Simulation summary

Formula	Space group	Case	Method	Remark	Result
ordered PtS$_{0.5}$Se$_{1.5}$	#8	-	GGA-PBEsol	-	ΔE$_f$ -0.40 eV atom⁻¹
HfGeO$_4$(100) slab	#65	9.8 Å thin film	HSE06@PBE	-	valence band maximum below the vacuum level 8.96 eV
ordered Sb$_2$Se$_{1.5}$Te$_{1.5}$	#8	nanosheet, 1L	HSE06@PBE	doubtful	valence band maximum below the vacuum level 5.10 eV
Fe$_2$CoPd	#123	-	GGA-PBE	-	total magnetic moment per atom 1.90 μB per atom